Simulation summary

Calculations on (benzene)(1,3-cyclohexadiene)ruthenium adsorbed on a full inhibitor layer of butanethiol (bound by BuSH → C4H9S* + ½ H2; 5.6 per nm²), less one molecule per cell, on bare TiN(100) surface (1.78 nm² cell) with transition-state theory on r²SCAN+rVV10 (remark: not checked against measurements; the reference layer relaxed to a lower form; with estimated vibrations) yield a lg(k_des/s⁻¹), molecular desorption, T = 150 °C of 11.9. With transition-state theory on HSE06-D3(BJ)//r²SCAN+rVV10, we obtain for dicarbonyl(cyclopentadienyl)(ethyl)ruthenium adsorbed on Si(100)-2×1:H, with a single H on every dimer atom (1.18 nm² cell) (remark: not checked against measurements) a lg(k_des/s⁻¹), molecular desorption, T = 150 °C of 11.2 and a lg(k_des/s⁻¹), molecular desorption, T = 250 °C of 12.5. With transition-state theory on rev-vdW-DF2//r²SCAN+rVV10, we obtain for (cyclopentadienyl)trimethoxohafnium adsorbed on a full inhibitor layer of aniline (bound by aniline → C6H6N* + ½ H2; 1.9 per nm²) on Ru (0001), bare (1.57 nm² cell) (remark: not checked against measurements; with estimated vibrations) a lg(k_des/s⁻¹), molecular desorption, T = 150 °C of 12.4. With transition-state theory on rev-vdW-DF2//r²SCAN+rVV10, we obtain for H2 adsorbed on a full inhibitor layer of bis(dimethylamino)dimethylsilane (bound by SiMe2(NMe2)2 + H* → SiC4H12N* + C2H7N; 2.0 per nm²) on β-Si3N4(0001) with 6.0 OH and 6.0 NH per nm² (1.50 nm² cell) (remark: r2SCAN+rVV10 missed its lab check on layers' densities and losses; the slab has a lower form) a lg(k_des/s⁻¹), molecular desorption, T = 150 °C of 11.4, a lg(k_des/s⁻¹), molecular desorption, T = 250 °C of 11.4, a lg(k_des/s⁻¹), molecular desorption, T = 350 °C of 11.3 and a lg(k_des/s⁻¹), molecular desorption, T = 450 °C of 11.2.